First-principles data

| crystal | symmetry | case | method | remark | ⁷³Ge Fermi contact hyperfine interaction [MHz] | anisotropic ⁷³Ge hyperfine coupling constant b (A∥ = a + 2b) [MHz] |
|---|---|---|---|---|---|---|
| diamond-cubic Ge | Fd-3m | Sb on Ge's site next to a vacancy of Ge, at the measured lattice, charge -1, spin 1, about C3v symmetry, nucleus: Ge with 4 Ge at 2.45 to 2.46 Å, 4.24 Å from the atom with the most spin, mean of 3 alike | PBEsol on HSE06 geometries | the ground state is unsure; probably depends on the cell's size; the isotropic part lacks core polarization | -2.08 | -0.61 |
| rutile germanium(IV) oxide | - | mercury at the germanium position ($\mathrm{Hg_{Ge}}$), charge 0, spin 1, about D2h symmetry, nucleus: Ge with 6 O at 1.84 to 1.93 Å, 2.95 Å from the atom with the most spin, mean of 2 alike | r²SCAN on HSE06 geometries | the isotropic part lacks core polarization | 5.77 | -0.06 |
| zinc blende Si$_{0.5}$Ge$_{0.5}$ | - | gallium-vacancy pair ($\mathrm{Ga_{Si}}$–$\mathrm{V_{Si}}$), an ordered alloy, charge 0, spin 1/2, about C1 symmetry, nucleus: Ge with 2 Si at 2.43 to 2.45 Å and 1 Ga at 2.56 Å, 3.63 Å from the atom with the most spin | r²SCAN on HSE06 geometries | the isotropic part lacks core polarization | -39.8 | -2.20 |